Ge3 Ir4 La2 P1 (space group P4̄m2) by r²SCAN -> modulus of rigidity (G) 69.1 GPa, modulus of elasticity in tension 182 GPa, lateral contraction ratio ν 0.32, ρ_calc 11.7 g/cc, hydrostatic bulk modulus 166 GPa, universal anisotropic index 0.03